DFT results

With r2SCAN meta-GGA, we obtain for Co₂CuHf₃(110) (space group P4/mmm) (slab thickness = 4.4 Å) a work function Φ of 3.93 eV.
With r2SCAN+SOC, we obtain for ordered Hf₀.₂₅Zr₀.₇₅N(110) (space group P4/mmm) (slab thickness = 6.8 Å) a work function Φ of 2.12 eV.
Calculations on LaMgPd₂Zn(100) (space group I4̄m2) (slab thickness = 4.0 Å) with DFT (PBEsol) yield a work function Φ of 3.64 eV.
Calculations on AlFe₅Si₄(101) (space group P4/mmm) (slab thickness = 10.8 Å) with r2SCAN meta-GGA (remark: doubtful) yield a work function Φ of 4.46 eV.
Calculations on TaTi₃W₄(100) (space group Cmm2) (slab thickness = 6.3 Å) with HSE06 hybrid DFT yield a work function Φ of 3.83 eV.
Calculations on InIrNb(101̄0) (space group P6̄2m) (slab thickness = 20.0 Å) with r2SCAN meta-GGA yield a work function Φ of 4.42 eV.
With DFT (PBEsol), we obtain for Mo₃V₃W₂(010) (space group Immm) (slab thickness = 6.5 Å) a work function Φ of 4.84 eV.
With EV93, we obtain for GaInSSe(100) (space group P2/m) (slab thickness = 14.2 Å) a work function Φ of 4.91 eV.
With r2SCAN meta-GGA, we obtain for a film, in (101) orientation, of Ir₃Si (thickness ≈ 11 Å, Pt substituted for the outermost Ir) a work function Φ of 5.18 eV.
Calculations on Al₃CoLa₃Sn₂(101̄0) (space group P6̄2m) (slab thickness = 6.4 Å) with r2SCAN meta-GGA yield a work function Φ of 3.46 eV.
With SCAN+rVV10, we obtain for a film, in (101) orientation, of CaCu₄Zn₂ (around 8 Å in thickness, indices relative to the ordered structure's axes, outermost Cu exchanged for Au) a work function Φ of 4.86 eV.
Calculations on an atomically thin sheet of PSe₂Ti₂ (space group R3̄m) (1 monolayer) with r2SCAN+D3(BJ) yield a work function Φ of 5.43 eV.